Calculated properties

B5N3PAs in Imm2 by GFN1-xTB (tight binding) → electron effective mass m* 0.87 mₑ
SrCaNCl in P-3m1 by hybrid DFT (HSE06) → electron effective mass m* 0.75 mₑ
Cs2BaMg2S4 in C2/m by r2SCAN+D3(BJ)-ATM → electron effective mass m* 0.35 mₑ
MgAl2Se4 in Cccm by TASK → electron effective mass m* 0.45 mₑ
Ge2NiF6 in P-3 by rVV10+SOC → electron effective mass m* 2.27 mₑ
BiScF6 in R-3 by hybrid DFT (HSE06) (remark: doubtful) → electron effective mass m* 0.94 mₑ
Ga4AlAs2Sb3 in Cm by DFT (r2SCAN) → electron effective mass m* 0.05 mₑ
Mg2Cd2Zn2Se3S3 in P1 by hybrid DFT (HSE06) → electron effective mass m* 0.18 mₑ